Formula, Space group, Method, Result
C15 GdPt2, -, r²SCAN, shortest Pt–Pt bond length 2.71 Å; nearest-neighbour Gd–Pt distance 3.18 Å
tetragonal Fe2Zn5, "P4/mbm, No. 127", r²SCAN, shortest Fe–Fe bond length 2.57 Å; shortest Zn–Zn bond length 2.57 Å
monoclinic La2PtCu2, "C2/m, No. 12", r²SCAN, shortest Cu–Cu bond length 2.40 Å; nearest-neighbour Pt–Cu distance 2.57 Å; nearest-neighbour La–Pt distance 3.01 Å
orthorhombic Mg3CdO4, "Pmmm, No. 47", r²SCAN, nearest-neighbour Mg–O distance 2.06 Å; nearest-neighbour Cd–O distance 2.19 Å
tetragonal In2Se5, "I4/m, No. 87", r²SCAN+rVV10, nearest-neighbour In–Se distance 2.62 Å; shortest Se–Se bond length 2.67 Å
CsNiThSe3, P-1, r²SCAN+rVV10, shortest Ni–Ni bond length 2.40 Å; nearest-neighbour Ni–Se distance 2.41 Å; nearest-neighbour Th–Se distance 2.82 Å; nearest-neighbour Cs–Se distance 3.50 Å
hexagonal Ti3Ir2Ga3, "P-62m, No. 189", r²SCAN, nearest-neighbour Ti–Ir distance 2.60 Å; nearest-neighbour Ir–Ga distance 2.75 Å
triclinic C20H36N4O10, "P-1, No. 2", r²SCAN+rVV10, nearest-neighbour H–O distance 0.96 Å; nearest-neighbour H–N distance 1.04 Å; nearest-neighbour C–H distance 1.07 Å; nearest-neighbour C–O distance 1.23 Å; nearest-neighbour C–N distance 1.34 Å